{"formula": "NiWF6", "sg": "R-3", "xc": "MS-B86bl", "largest on-site spin moment [μ_B]": 1.509}
{"formula": "Sr₂SiO₄", "sg": "I4/mmm", "xc": "DD-RSH-CAM", "theoretical minimum direct energy gap [eV]": 7.962}
{"formula": "PtCu₂Al₄", "sg": "Cmmm", "xc": "sX-LDA", "theoretical VBM–CBM gap [eV]": 0.00}
{"formula": "La₂RuAgC", "sg": "P4/mmm", "xc": "PBEsol+DMFT", "maximum PM-phase persistent d-shell moment [μ_B]": 0.130, "largest instantaneous d-shell magnetic moment [μ_B]": 1.558, "quasiparticle mass renormalisation": 1.077}
{"formula": "Ba₄P₂O", "sg": "Cmce", "case": "+0.5% biaxial strain in the (001) plane", "xc": "GGA-PBEsol", "theoretical minimum direct energy gap [eV]": 0.891}
{"formula": "SrGaInS₄", "sg": "P4/nbm", "xc": "GGA-PBEsol", "theoretical VBM–CBM gap [eV]": 2.17}
{"formula": "Sr2Ag6Al3Ga", "sg": "P-6m2", "xc": "LDA", "remark": "doubtful: it includes the strain energy of another functional's geometry", "formation energy from the elements [eV/atom]": -0.27}
{"formula": "Ti₂Ge₅C₇", "sg": "R3m", "case": "+1.2% biaxial strain in the (0001) plane", "xc": "r²SCAN", "strain perpendicular to the (0001) plane [%]": -0.516}
{"formula": "TiPd2Cu", "sg": "I4/mmm", "xc": "vdW-DF3-opt2", "volume per atom [A^3/atom]": 14.1}
{"formula": "Sr2TaNO3", "sg": "Cmcm", "xc": "MACE-MPA-0 (machine-learned potential)", "volume per atom [A^3/atom]": 15.1}
{"formula": "Ti₂Ni₃Al", "sg": "P4/mmm", "case": "on the lattice of Ti2Ru3Al", "xc": "HSE06", "minimum optical phonon frequency ω_min at the Γ point (imaginary modes negative) [cm-1]": 83.00}
{"formula": "Zr₃Hf₂TiGe₂Si", "sg": "Amm2", "xc": "r²SCAN", "near-Fermi-level density of states (DOS, window half-width ≈ 0.4 eV) [states/eV per atom]": 0.585, "frequency of the highest optical mode at Γ in the computed cell [cm-1]": 427.8, "mixing enthalpy with respect to P6̄2m Zr₃Ti₃Ge₂Si and P6̄2m Zr₃Hf₃Ge₂Si [meV per atom]": 6.529}
{"formula": "LaAuS₂", "sg": "P2₁/m", "case": "+2.4% uniaxial strain along [100]", "xc": "GGA-PBEsol", "minimum optical phonon frequency ω_min at the Γ point (imaginary modes negative) [cm-1]": 10.55, "one-third of the trace of the high-frequency dielectric tensor": 6.332, "orientationally averaged refractive index in the long-wavelength limit": 2.516}
{"formula": "MgCdHg2Se4", "sg": "Cm", "xc": "GGA-PBEsol", "remark": "without LO-TO splitting", "maximum zone-center phonon frequency (no LO-TO splitting) [cm-1]": 271}
{"formula": "W3Te4", "sg": "P63/m", "xc": "r²SCAN+SOC", "near-Fermi-level density of states (DOS, window half-width ≈ 0.4 eV) [states/eV per atom]": 0.572}
{"formula": "BaSr₃Pd", "sg": "Pm3̄m", "xc": "r²SCAN", "polarization-averaged intraband plasma energy [eV]": 2.651, "bulk resistivity × MFP, directional mean [10⁻¹⁶ Ω m²]": 28.42}
{"formula": "TiRuNiAl", "sg": "F-43m", "xc": "r²SCAN", "near-Fermi-level density of states (DOS, window half-width ≈ 0.2 eV) [states/eV per atom]": 0.713, "mean carrier speed at the Fermi energy [10⁵ m/s]": 3.392}
{"formula": "Al3BN3P", "sg": "P3m1", "xc": "PET-OMAD-S (machine-learned potential)", "formation energy from the elements [eV/atom]": -1.15}
{"formula": "GaBP2", "sg": "P3m1", "xc": "PET-OMAD-S (machine-learned potential)", "VRH shear modulus G [GPa]": 66.80, "aggregate Young's modulus Y (VRH) [GPa]": 165.7, "stiffness matrix element C11 [GPa]": 182.7, "stiffness matrix element C12 [GPa]": 68.77, "stiffness matrix element C13 [GPa]": 42.26, "stiffness matrix element C33 [GPa]": 297.3}
{"formula": "NbTa₂", "sg": "Fd3̄m", "case": "on the lattice of ZrTa2", "xc": "r²SCAN", "remark": "doubtful", "electrical resistivity at 300 K [μΩ·cm]": 124.5}
{"formula": "CdHg5Se2Te4", "sg": "Cm", "xc": "MACE-MPA-0 (machine-learned potential)", "K_0 [GPa]": 37}
{"formula": "Ba₂As", "sg": "Fm3̄m", "xc": "LDA", "near-Fermi-level density of states (DOS, window half-width ≈ 0.2 eV) [states/eV per atom]": 0.884, "mean carrier speed at the Fermi energy [10⁵ m/s]": 3.287}
{"formula": "CsCl-type CoSi", "case": "-0.5% uniaxial strain along [001]", "xc": "HSE12s", "net magnetic moment μ [μB/atom]": 0.47}
{"formula": "Nb2Ni", "sg": "I4/mcm", "xc": "HSE06", "near-Fermi-level density of states (DOS, window half-width ≈ 0.4 eV) [states/eV per atom]": 0.784, "VRH shear modulus G [GPa]": 59.90, "aggregate Young's modulus Y (VRH) [GPa]": 164.1, "stiffness matrix element C11 [GPa]": 294.5, "stiffness matrix element C12 [GPa]": 196.9, "stiffness matrix element C13 [GPa]": 138.1}